We ran r2SCAN on RbClF2 (R-3m) and found that its formation energy is -1.8 eV/atom. When CdAl4P4S (R3m) is calculated with LDA, the hole mass (harmonic mean over directions) is 0.394 m_e. We ran PBEsol on Ta5W (P-3m1) (at 8 GPa) (remark: without LO-TO splitting) and found that its highest zone-center phonon frequency is 191 cm-1. When Zr3IrCuNiAl3 (P-6) is calculated with PET-OMat-S (machine-learned potential), the formation energy is -0.7 eV/atom. When tetragonal silicon disulfide (I-42d) (+1.12% [110]/[001] shear strain) is calculated with MS2, the calculated band gap is 3.6 eV. When Ca2Pt3Zn (R-3m) is calculated with r2SCAN, the lattice constant a is 5.561 Å, the lattice constant c is 12.34 Å, the density is 11.02 g/cm³, the mean distance to the nearest neighbour is 2.748 Å and the mean distance from Ca to its 16 nearest neighbours is 3.195 Å. We ran r2SCAN on BeHF (I2_12_12_1) (biaxial ε∥ = -2%, (100) plane) and found that its energy relative to the unstrained cell is 1.868 meV/atom and its mean in-plane stress, positive in tension is -1.484 GPa. When Ca2La4Pb2ON (I4/mmm) is calculated with r2SCAN, the density of states within about 0.2 eV of the Fermi level is 0.647 states/eV per atom. When NiSn2Pb2 (Immm) is calculated with r2SCAN (remark: doubtful: the cell and its end members may not have kept one structure), the energy of mixing from NiSn4 and NiPb4 in the I4/mmm structure is -0.809 meV/atom. When NaCaLaH6 (P3) is calculated with vdW-DF, the volume is 13 Å³/atom. We ran r2SCAN on plutonium trichloride (P6_3/m) and found that its net magnetic moment is 1.2 μB/atom. When TlSeO3F (P2_1/m) is calculated with r2SCAN, the lattice constant a is 4.448 Å, the lattice constant b is 7.076 Å, the lattice constant c is 6.274 Å, the density is 5.981 g/cm³, the mean distance to the nearest neighbour is 1.875 Å and the β of the conventional cell is 99.87 °. When HfRuI6 (P-31m) (biaxial ε∥ = +1.5%, (0001) plane) is calculated with HSE06+D3, the calculated smallest direct gap is 2.668 eV, the energy relative to the unstrained cell is 0.447 meV/atom and the mean in-plane stress, positive in tension is 0.167 GPa. When Pt2CuIn (P4/mmm) is calculated with PBEsol, the density of states within about 0.2 eV of the Fermi level is 0.255 states/eV per atom and the mean Fermi velocity is 6.107 10⁵ m/s. We ran r²SCAN+SOC on NbW2Pt3 (P4/mmm) and found that its formation energy is -0.3 eV/atom. When IrNi4Zn5 (P4/mmm) is calculated with r2SCAN, the density of states within about 0.2 eV of the Fermi level is 0.403 states/eV per atom. We ran PET-OMAD-S (machine-learned potential) on Mg2SnS3 (P-3m1) and found that its volume is 20 Å³/atom. When YSc2GaN (P4/mmm) is calculated with PBEsol, the bulk modulus is 110 GPa. When MgCdZnSe3 (Imm2) is calculated with PET-OMAD-S (machine-learned potential), the volume is 25 Å³/atom. When TaS2IBr (P-1) is calculated with HSE06+D3, the calculated smallest direct gap is 2.420 eV. We ran PET-OMAD-S (machine-learned potential) on indium vanadate (Cmcm) and found that its bulk modulus is 82 GPa. Measurements on InVO4 (Cmcm) find a bulk modulus of 69 GPa (CrVO4-type). When ordered PdGe0.5Si0.5 (Pmc2_1) is calculated with PBEsol, the phonon-limited resistivity at 300 K is 14 μΩ cm. We ran PBEsol on Ti5Ag3 (P-4m2) and found that its formation energy is 0.0 eV/atom. When Co3Si (P63/mmc) (+2.4% uniaxial strain along [0001], other dimensions held) is calculated with PBEsol, the lowest optical phonon at the zone centre (negative if imaginary) is 55.38 cm⁻¹. We ran PBEsol on Ta2Ir (I4/mmm) (on the lattice of Zr2Ir) and found that its density of states within about 0.2 eV of the Fermi level is 1.058 states/eV per atom, its mean Fermi velocity is 4.094 10⁵ m/s, its Drude plasma energy (mean over directions) is 5.608 eV, its Drude plasma energy (in the basal plane) is 5.867 eV, its Drude plasma energy (along c) is 5.050 eV and its resistivity times mean free path, ρλ (mean over directions) is 8.050 10⁻¹⁶ Ω m². When barium hexafluoronickelate(IV) (R-3) is calculated with PBEsol+U, the elastic constant C33 is 61.07 GPa, the elastic constant C44 is 11.34 GPa, the Poisson's ratio (Hill average) is 0.343, the longitudinal speed of sound in a polycrystal is 2.928 km/s, the transverse speed of sound in a polycrystal is 1.431 km/s and the elastic Debye temperature is 199.3 K. We ran PBEsol on Cu2SnO2 (C2/c) (at the lattice parameters of Cu2PbO2) (remark: without LO-TO splitting) and found that its highest zone-center phonon frequency is 556 cm-1. We ran rSCAN on La2YO3 (P-3m1) (biaxial ε∥ = -2.4%, (0001) plane) and found that its volume is 16 Å³/atom. We ran r2SCAN on BeZn4Se3Te2 (Imm2) (-1.5% uniaxial strain along [010]) and found that its energy relative to the unstrained cell is 1.437 meV/atom and its uniaxial stress, positive in tension is -1.300 GPa. We ran PBEsol on ZnHfN2 (I4_1/amd) and found that its formation energy is -1.1 eV/atom. We ran r2SCAN on TiRuNiAl (P4mm) and found that its formation energy is -0.7 eV/atom. When ordered Sr0.5Ca0.5Au (Amm2) is calculated with r2SCAN, the calculated band gap is 0.0 eV.